First-principles data

CHNC(CH3)NC adsorbed on Co(0001) / rev-vdW-DF2 (remark: this method missed its lab check; some starts fell apart, so it may be short-lived) / formation energy (against CH4(g), NH3(g) and H2(g)) 5.16 eV
H* on Si-terminated CoSi$_{2}$(111) with Cl preadsorbed at a coverage of 8.1 nm⁻², lateral cell area: 1.12 nm² / rev-vdW-DF2 (remark: this method missed its lab check on clean surfaces; the surface itself rearranges) / formation energy (against H2(g)) -0.19 eV / change in adsorption energy from the clean surface (positive if weaker) 0.17 eV
CN on the (111) surface of rhodium precovered with 6.0 nitrogen atoms per nm², lateral cell area: 1.01 nm² / optB88-vdW//rev-vdW-DF2 (remark: the same calculation in rev-vdW-DF2 missed its lab check on clean surfaces; the layer has a lower arrangement that the search missed) / formation energy (against CH4(g), NH3(g) and H2(g)) 2.65 eV / change in adsorption energy from the clean surface (positive if weaker) 0.46 eV
Si(CH3)2(OH) adsorbed on Mo(110) / RPBE//rev-vdW-DF2 (remark: the same calculation in rev-vdW-DF2 missed its lab check) / formation energy (against CH4(g), SiH4(g), H2O(g) and H2(g)) -0.55 eV